Calculated properties

Li2MnSnO4 (Pc, No. 7) was studied in DFT (r2SCAN), where its incompressibility equals 75 GPa.
Within r2SCAN+U, Ba2ZnWO6 (Fm-3m, No. 225) is found to have an incompressibility of 142 GPa.
Within DFT (r2SCAN), BaSr5O6 (C2/m, No. 12) is found to have an incompressibility of 89 GPa.
BiAuSe (Pca2_1, No. 29) was studied in r2SCAN+D4, where its incompressibility equals 34 GPa.
Within DFT (r2SCAN), SiC4N4H10 (C2/c, No. 15) is found to have an incompressibility of 38 GPa.
Within DFT (r2SCAN), LaAuAl (Pnma) is found to have an incompressibility of 67 GPa.
Within DFT (r2SCAN), MnGa4O8 (C2/m, No. 12) is found to have an incompressibility of 169 GPa.
Within DFT (r2SCAN), Gd2MgNi2 (P4/mbm) is found to have an incompressibility of 70 GPa.
Within DFT (r2SCAN), Zr2BS (R-3m, No. 166) is found to have an incompressibility of 144 GPa.
Within DFT (r2SCAN), ScMo2O6 (P2_1/c, No. 14) is found to have an incompressibility of 225 GPa.
Within DFT (r2SCAN), CaCuSn (Imm2, No. 44) is found to have an incompressibility of 61 GPa.
Tl6TeO12 (R-3, No. 148) was studied in r2SCAN+rVV10, where its incompressibility equals 144 GPa.
Within r2SCAN+rVV10, BaS2 (C2/c, No. 15) is found to have an incompressibility of 40 GPa.
Within r2SCAN+U, CaLaFeTaO6 (Pc, No. 7) is found to have an incompressibility of 157 GPa.
Within r2SCAN+rVV10, IrSbS (Pca2_1, No. 29) is found to have an incompressibility of 160 GPa.
CuZn2AlTe4 (I-42m, No. 121) was studied in r2SCAN+rVV10, where its incompressibility equals 55 GPa.
Na2BaSnS4 (I-42m, No. 121) was studied in DFT (r2SCAN), where its incompressibility equals 33 GPa.
Within DFT (r2SCAN), orthorhombic SrPbO3 (Pnma) is found to have an incompressibility of 124 GPa.
Within r2SCAN+rVV10, FeNbTe3 (P2_1/m, No. 11) is found to have an incompressibility of 28 GPa.
Within r2SCAN+U, NaNi2IO6 (R3, No. 146) is found to have an incompressibility of 127 GPa.
Within r2SCAN+rVV10, Cd3Te2S (Cmc21) is found to have an incompressibility of 48 GPa.
KSbB2O6 (Cc, No. 9) was studied in DFT (r2SCAN), where its incompressibility equals 62 GPa.
Experimentally, CaMgSiO4 (Pnma) has a bulk modulus of 113 GPa (olivine, single crystal, 300 K, isothermal, K' fixed at 4, natural sample with minor Fe, high-pressure X-ray diffraction). monticellite (CaMgSiO4) (Pnma, No. 62) was studied in DFT (r2SCAN), where its incompressibility equals 111 GPa.
Ba2Au3Si (Imm2, No. 44) was studied in r2SCAN+rVV10, where its incompressibility equals 58 GPa.